Simulation summary

Within r2SCAN on r2SCAN+rVV10 geometries, a surface N atom (bonded to 2 H, and to W of the adsorbate; 3.4 Å above the adsorbate-free surface's top heavy atom) beside reacted WF6 (split into F5H2NW (with NH2 from the slab, on Hf and O) and F (on Hf)) on aminated m-HfO2(001) with 3.8 bridging NH2/nm² and 3.8 bridging OH/nm² (coverage 0.95 per nm²) (remark: the surface is metastable, as it has a lower form; other products may be lower; less sure, as electrons probably drifted into a level that the hole pulls down) is found to have a Bader charge of N with the core hole (hole charge included) of -1.25 e.
Within r2SCAN on r2SCAN+rVV10 geometries, an N atom (bonded to 2 C and Hf; one of 2 alike) of intact adsorbed Hf(NEtMe)4 on Ru(0001)-(2×2) with 0.25 ML of O in hcp sites (coverage 0.57 per nm²) is found to have a ground-state partial charge on N from Bader analysis of -1.31 e, a Bader charge of N with the core hole (hole charge included) of -1.20 e, an adsorbate Bader electron gain in the core-hole state (overstates charge transfer) of 0.49 and a range (max − min) of N 1s shifts over like atoms in the initial-state approximation of 0.29 eV.
Within r2SCAN on r2SCAN+rVV10 geometries, an N atom (in C6H18N3Ti; bonded to 2 C and Ti, and to In of the surface) of the adsorbed product of the step Ti(NMe2)4 → Ti(NMe2)3* + NMe2* on bare InP(110) (coverage 0.68 per nm²) (remark: the product may have lower forms) is found to have a ground-state partial charge on N from Bader analysis of -1.25 e, a Bader charge of N with the core hole (hole charge included) of -1.20 e and an adsorbate Bader electron gain in the core-hole state (overstates charge transfer) of 0.30.
A surface N atom (bonded to 3 Al, and to Mg of the adsorbate; 1.7 Å below the adsorbate-free surface's top heavy atom) beside the adsorbed product of the step N-H* + MgCp2 → N-Mg(C5H5)* + CpH on (NH2 + H)/AlN(10-10) (one Al-NH2 bond per top Al, one N-H bond per top N) (coverage 1.08 per nm²) was studied in r2SCAN on r2SCAN+rVV10 geometries (remark: the product may have lower forms), where its ground-state partial charge on N from Bader analysis equals -2.38 e and its Bader charge of N with the core hole (hole charge included) equals -1.76 e.
Within r²SCAN, the complex formed by substitutional Ge on the La site and substitutional N on the O site (GeLa–NO) in A-type La2O3 (charge +2, on the O site with 4 La at 2.37 to 2.45 Å, atom: N with 1 O at 1.52 Å, 1 Ge at 1.86 Å and 2 La at 2.59 to 2.60 Å, part of the defect) is found to have a ground-state q_Bader(N) of -0.95 e.
An N atom (bonded to 2 C, and to Zn of the surface) of intact adsorbed pyridine on fluorinated ZnO(10-10) (wurtzite) with F at 11.9 per nm² (coverage 0.75 per nm²) was studied in r2SCAN on r2SCAN+rVV10 geometries (remark: the surface is metastable, as it has a lower form; a bond of the surface opens), where its ground-state partial charge on N from Bader analysis equals -1.33 e, its Bader charge of N with the core hole (hole charge included) equals -1.21 e and its adsorbate Bader electron gain in the core-hole state (overstates charge transfer) equals 0.17.
Within r2SCAN on r2SCAN+rVV10 geometries, an N atom (in N2, which has no bond to the surface; bonded to N; one of 2 alike) of reacted N2O (split into N2 (with no bond to the surface) and O (on Si)) on Si(110) slab with every first-layer Si singly terminated by H (coverage 0.80 per nm²) (remark: other products may be lower; less sure, as electrons probably drifted into a level that the hole pulls down; a charge-transfer final state, so the main line may lie higher) is found to have a Bader charge of N with the core hole (hole charge included) of -0.61 e and an adsorbate Bader electron gain in the core-hole state (overstates charge transfer) of 0.62.
Within r2SCAN on r2SCAN+rVV10 geometries, an N atom (bonded to 2 C and Hf, and to Pd of the surface; one of 3 alike) of intact adsorbed HfCp(NMe2)3 on adsorbate-free Pd(111) (coverage 0.95 per nm²) is found to have a ground-state partial charge on N from Bader analysis of -1.18 e, a Bader charge of N with the core hole (hole charge included) of -1.18 e and an adsorbate Bader electron gain in the core-hole state (overstates charge transfer) of 0.67.
Within r²SCAN, an N atom (bonded to 5 Ta at 2.11 to 2.28 Å; 2.5 Å from the defect's centre; in the electrode's outer plane) at interstitial O (1.9 Å into the amorphous HfO2 from the electrode's outer plane) in a stack of metal-insulator-metal stack (amorphous HfO2, TaN(001) electrodes, O excess of 4.8 atoms/nm²) (remark: one small model of the interface; the stack has a lower, rebuilt form; includes a wider rearrangement of the stack) is found to have a Bader partial charge q of nitrogen (ground state) of -1.78 e.
An N atom (in C8H24MoN4; bonded to 2 C and Mo; one of 3 alike) of reacted Mo(NMe2)4 (inserted into a surface Si-O bond) on amorphous SiO2 with 4.1 F per nm² (coverage 0.69 per nm²) was studied in r2SCAN on r2SCAN+rVV10 geometries (remark: one small patch, and a learned potential made the glass; the surface is metastable, as it has a lower form; other products may be lower), where its ground-state partial charge on N from Bader analysis equals -1.10 e, its Bader charge of N with the core hole (hole charge included) equals -1.15 e, its adsorbate Bader electron gain in the core-hole state (overstates charge transfer) equals 0.12 and its range (max − min) of N 1s shifts over like atoms in the initial-state approximation equals 0.32 eV.
Within r2SCAN on r2SCAN+rVV10 geometries, an N atom (bonded to 2 H and N, and to Ti of the surface) of intact adsorbed N2H4 on bare (101) surface of anatase TiO2 (coverage 0.86 per nm²) is found to have a ground-state partial charge on N from Bader analysis of -0.84 e, a Bader charge of N with the core hole (hole charge included) of -0.99 e and an adsorbate Bader electron gain in the core-hole state (overstates charge transfer) of 0.20.
B on N's site next to interstitial H in h-BN (P63/mmc) (at the measured lattice, charge -1) was studied in r²SCAN, where its mean Bader charge on 2 N atoms at 3.1 Å from the defect centre equals -2.22 e, its mean Bader charge on 2 B atoms at 3.3 Å from the defect centre equals 2.22 e and its Bader charge of one B atom 3.4 Å from the defect center equals 2.21 e.
An N atom (in H8NSi3; bonded to 3 Si) of reacted trisilylamine (split into H8NSi3 (on Cu and O) and H (on Cu)) on pristine Cu2O (111) facet (coverage 0.81 per nm²) was studied in r2SCAN on r2SCAN+rVV10 geometries (remark: another termination may be more stable; the surface is metastable, as it has a lower form; other products may be lower), where its ground-state partial charge on N from Bader analysis equals -2.30 e, its Bader charge of N with the core hole (hole charge included) equals -1.74 e and its adsorbate Bader electron gain in the core-hole state (overstates charge transfer) equals 0.28.
Within r²SCAN, an N atom (bonded to 6 Ti at 2.08 to 2.23 Å; 3.0 Å from the defect's centre; 2.1 Å into the electrode from the electrode's other outer plane) at O on N's site (4.2 Å into the electrode from the electrode's outer plane) in a stack of TiN(001)/HfO2(010)/TiN(001) heterostructure with HfO2 in the monoclinic phase (remark: one small model of the interface; the stack has a lower, rebuilt form) is found to have a Bader partial charge q of nitrogen (ground state) of -1.83 e.
Within r2SCAN on r2SCAN+rVV10 geometries, an N atom (in C11H22HfN3; bonded to 2 C and Hf, and to Si of the surface; one of 2 alike) of reacted HfCp(NMe2)3 (split into C11H22HfN3 (on N and Si) and H (on N)) on clean β-Si3N4(0001) slab (coverage 0.67 per nm²) (remark: the surface is metastable, as it has a lower form; other products may be lower) is found to have a ground-state partial charge on N from Bader analysis of -1.50 e, a Bader charge of N with the core hole (hole charge included) of -1.31 e, an adsorbate Bader electron gain in the core-hole state (overstates charge transfer) of 0.18 and a range (max − min) of N 1s shifts over like atoms in the initial-state approximation of 0.20 eV.
The complex formed by substitutional F on the N site and substitutional Sc on the Ga site (FN–ScGa) in wurtzite GaN (charge +2) was studied in r²SCAN, where its mean Bader charge on 2 N atoms at 4.0 Å from the defect centre equals -1.60 e.
Within r2SCAN on r2SCAN+rVV10 geometries, an N atom (bonded to 2 C and Si, and to Si of the surface) of intact adsorbed SiMe2(NMe2)2 on clean p(2×2)-reconstructed Si0.5Ge0.5(100) surface with asymmetric dimers (coverage 0.82 per nm²) (remark: one random arrangement of the alloy; at best metastable, as a reacted form is lower) is found to have a ground-state partial charge on N from Bader analysis of -1.59 e, a Bader charge of N with the core hole (hole charge included) of -1.38 e and an adsorbate Bader electron gain in the core-hole state (overstates charge transfer) of 0.21.
Within r2SCAN on r2SCAN+rVV10 geometries, an N atom (bonded to 2 C, and to Al of the surface) of intact adsorbed pyridine on bare a-Al2O3 (coverage 0.90 per nm²) (remark: one small patch, and a learned potential made the glass; a bond of the surface opens) is found to have a ground-state partial charge on N from Bader analysis of -1.47 e.
An N atom (in a molecule with no bond to the surface; bonded to 2 C and Si; accepting an H bond from O) of intact adsorbed SiH3(NiPr2) on amorphous InGaZnO4 bearing 6.9 OH groups per square nanometer (coverage 0.86 per nm²) was studied in r2SCAN on r2SCAN+rVV10 geometries (remark: one small patch, and a learned potential made the glass; the surface is metastable, as it has a lower form), where its ground-state partial charge on N from Bader analysis equals -1.50 e, its Bader charge of N with the core hole (hole charge included) equals -1.32 e and its adsorbate Bader electron gain in the core-hole state (overstates charge transfer) equals 0.12.
An N atom (bonded to 2 C and As; one of 2 alike) of intact adsorbed As(NMe2)3 on adsorbate-free Cu(111) (coverage 1.14 per nm²) was studied in r2SCAN on r2SCAN+rVV10 geometries (remark: the hole is probably overscreened in this small cell), where its Bader charge of N with the core hole (hole charge included) equals -1.17 e and its adsorbate Bader electron gain in the core-hole state (overstates charge transfer) equals 0.62.
Within r2SCAN on r2SCAN+rVV10 geometries, an N atom (in C6H18N3Ti; bonded to 2 C and Ti; one of 2 alike) of the adsorbed product of the step Ti(NMe2)4 → Ti(NMe2)3* + NMe2* on pristine GaAs (110) facet (coverage 0.74 per nm²) (remark: the product may have lower forms) is found to have a ground-state partial charge on N from Bader analysis of -1.23 e and a range (max − min) of N 1s shifts over like atoms in the initial-state approximation of 0.06 eV.
Within r²SCAN, N on O's site next to Y on Zr's site in HfZrO4 (Pc) (polar orthorhombic phase, Hf and Zr in alternate (001) planes, charge 0, on the O site with 2 Hf at 2.04 to 2.13 Å and 1 Zr at 2.17 Å, atom: N with 1 O at 1.55 Å, 2 Hf at 2.13 to 2.14 Å, 1 Y at 2.41 Å and 1 Zr at 2.83 Å, part of the defect) is found to have a ground-state q_Bader(N) of -1.00 e.
one additional N atom incorporated in an amorphous Ru72B28 matrix (in one cell, at the highest saddle of the easiest endless path, with nearby atoms Ru 1.88, Ru 1.90, Ru 1.93, Ru 1.97, Ru 2.32 Å away) was studied in r²SCAN (remark: a learned potential made the glass), where its net Bader charge of the nitrogen atom equals -0.97 e, its estimated partial volume per N atom equals 9.5 Å³ and its displacement of the most displaced host atom (B) equals 0.77 Å.
An N atom (in C6H7N; bonded to 2 H and C, and to Zn of the surface; donating an H bond to S) of reacted aniline (bonded to the surface, from which H2S came loose) on zinc-blende ZnS(110) with one H2S per outermost Zn, two thirds intact and one third as SH + H (coverage 0.82 per nm²) was studied in r2SCAN on r2SCAN+rVV10 geometries (remark: the surface is metastable, as it has a lower form; other products may be lower), where its ground-state partial charge on N from Bader analysis equals -1.29 e, its Bader charge of N with the core hole (hole charge included) equals -1.31 e and its adsorbate Bader electron gain in the core-hole state (overstates charge transfer) equals 0.24.